Simulation summary

Formula  Space group  Case  Functional  Remark  Result
CSi  -  Ge_i migration, 4H, q = +2  HSE06  this method missed its lab check  migration energy within the (0 0 1) plane 2.14 eV
Al2O3  C2/m  Au_i migration, θ-phase, q = +1  r2SCAN  -  migration barrier E_m in the [0 1 0] direction 0.40 eV; upper-bound migration energy E_m parallel to the (2 0 -1) plane 2.54 eV; upper limit on E_mig for 3D diffusion 3.12 eV
GaN  -  Au migration by the interstitial mechanism, wurtzite, charge +1  r2SCAN  this method missed its lab check  migration energy within the (0 0 1) plane 1.09 eV
HfO2  Pca21  In_i migration, polar orthorhombic, q = +3  r2SCAN  r2SCAN's barrier changed by +0.53 eV from the smaller supercell to the larger, so it may not be converged in the cell's size  migration barrier E_m in the [0 0 1] direction 2.17 eV; upper-bound migration energy E_m parallel to the (0 1 0) plane 2.42 eV; upper limit on E_mig for 3D diffusion 2.80 eV
TeZn  -  Pd_i migration, q = 0  HSE06  -  3D migration energy barrier E_m 0.20 eV
ZrO2  P42/nmc  F migration by the vacancy mechanism, tetragonal, on O's site, paired with a vacancy of O, charge +3  r2SCAN  The guest and the vacancy have formal charges of one sign, so they may repel, and be kept together only by the definition  migration barrier within the (0 0 1) plane 0.60 eV; energy at the top of the highest solute-atom jump 0.18 eV; upper limit on E_mig for 3D diffusion 0.83 eV
C  -  Sb migration by the interstitial mechanism, diamond-cubic, charge 0, unpaired electrons: 1  RPA+ on r²SCAN's orbitals  The program warned of lost_moment  energy barrier for migration in three dimensions 5.83 eV
SeZn  -  F_i migration, q = -1  HSE06  this method missed its lab check  energy barrier for migration in three dimensions 1.23 eV
rhombohedral YOF  R-3m  F migration by the vacancy mechanism, charge: -1, path: the easiest  r²SCAN on a learned potential's paths  -  barrier height for migration 0.13 eV
AsB  -  Au_i migration, zinc-blende, q = +1  RPA+ on HSE06's orbitals  this method missed its lab check  energy barrier for migration in three dimensions 0.66 eV
ordered BaHf0.25Ti0.75O3  I4mm  Ba_i migration, ion charge: 2, path: the easiest  HSE06 on a learned potential's paths  -  barrier height for migration 0.12 eV
Ir  -  vacancy-mediated Ta diffusion on the Ir sublattice  r2SCAN  -  3D migration energy barrier E_m 2.62 eV; energy at the top of the highest solute-atom jump 2.39 eV; activation energy for diffusion 4.33 eV; formation energy of a vacancy 1.58 eV; solute-vacancy binding energy (positive = attractive) -0.13 eV
AlN  -  He_i migration, q = 0  RPA+ on HSE06's orbitals  this method missed its lab check  activation energy for migration along [0 0 1] 1.79 eV
O2Ti  I41/amd  He_i migration, anatase, q = 0  HSE06  -  3D migration energy barrier E_m 0.18 eV
BN  P63/mmc  Hf migration by the interstitial mechanism, hexagonal, charge +2, unpaired electrons: 2  r2SCAN  -  migration barrier within the (0 0 1) plane 0.89 eV
ordered Si0.5Ge0.5  -  Br_i migration, ordered zinc-blende, q = -1  RPA+ on HSE06's orbitals  The program warned of gap_may_close; not checked against measurements  energy barrier for migration in three dimensions 1.32 eV